Simulation summary

ωB97X-D3(BJ) predicts that gaseous VI2⁻ (quintet, anion of: vanadium diiodide) has a V-I distance (center to ligand) of 2.666 Å and a I-V-I angle of 180 degrees.